Calculations on polar orthorhombic (Pca21) Hf0.5Zr0.5O2 with Si on 3.12% of the cation sites and Ce on 3.12% of the cation sites (stress-free, one quasi-random Hf15Zr15SiCeO64 cell, single domain, axis 1 the long one and 3 along the polarization as counted from fluorite) with r2SCAN+rVV10 yield a clamped-ion piezoelectric constant e33 of 0.59 C/m², an internal-strain part of the piezoelectric constant e33 of -1.96 C/m² and a clamped-ion elastic constant C33 of 430 GPa.

Calculations on wurtzite-structure GaN containing 16.7 at.% magnesium and 16.7 at.% hafnium relative to total cations ((0001) film, biaxial strain ε = 0%, one Ga32Mg8Hf8N48 quasirandom cell, no domain walls) with r2SCAN+rVV10 yield a clamped-ion piezoelectric constant e33 of -0.77 C/m², an internal-strain part of the piezoelectric constant e33 of 2.43 C/m² and a clamped-ion elastic constant C33 of 390 GPa.